DFT results

H–Si(100)(2×1) with one Si–H bond per dimer atom, surface Si atom (bonded to H and 2 Si; 0.1 Å above the adsorbate-free surface's top heavy atom) beside adsorbed atomic H, surface concentration Γ = 0.85 nm⁻² | r2SCAN ΔSCF on r2SCAN+rVV10 geometries (remark: its lab check passed, but had no case like this; a bond of the surface opens) | Si 2p3/2 core-level shift excluding final-state screening, relative to the same line of the substrate: 0.05 eV
adsorbate-free Rh(111), Si atom (bonded to O and 3 C) of intact adsorbed SiMe3(OH), surface concentration Γ = 1.01 nm⁻² | r2SCAN ΔSCF on r2SCAN+rVV10 geometries (remark: not checked against measurements) | initial-state part of the Si 2p3/2 shift (relative to Si bonded to O and 3 C in gaseous SiMe3(OH), after adding the adsorbate-free surface's work function): 1.56 eV
bare (0001) β-Si3N4, surface Si atom (bonded to 4 N; 0.5 Å below the adsorbate-free surface's top heavy atom) beside reacted CHF3 (split into CHF (on N) and 2 × F (on Si)), surface concentration Γ = 0.67 nm⁻² | r2SCAN ΔSCF on r2SCAN+rVV10 geometries (remark: its lab check passed, but had no case like this; the surface is metastable, as it has a lower form; other products may be lower) | Si 2p3/2 core-level shift excluding final-state screening, relative to the same line of the substrate: 2.01 eV